Calculated properties

According to r2SCAN+rVV10, Pd3Pb2Sb (P63/mmc) has a volume of 21.1 Å³ per atom.
At the r2SCAN meta-GGA level, PtGeS (Pca2₁) shows a volume of 17.1 Å³ per atom.
According to r2SCAN meta-GGA, GdSbTe₃ (R3m) has a volume of 34.9 Å³ per atom.
At the GGA-PBEsol level, Pd₄Au₃ (Immm) shows a volume of 15.6 Å³ per atom.